Calculated properties

r²SCAN gives an O atom (of a hydroxyl; neighbours Zn at 2.09 Å (which has 4 O), In at 2.28 Å (6 O), In at 2.52 Å (6 O); H at 0.977 Å; 0.98 Å from the defect) at interstitial H (charge +1; as a hydroxyl; nearest metals Zn at 2.4 Å, Zn at 2.6 Å, In at 2.7 Å, Ga at 3.0 Å and In at 3.0 Å) in a-InGaZnO4 model prepared by cooling at 270 K/ps (remark: not checked against measurements; a learned potential made the glass; includes a lasting rearrangement of the glass; without the cell's charged background, about 0.2 eV higher per unit of positive charge; with the core hole its sign may differ) an initial-state contribution to the O 1s binding energy shift from the average over O atoms in the defect-free film of 0.36 eV and an initial-state O 1s core-level binding energy shift relative to the same atom in the defect-free structure of 0.58 eV.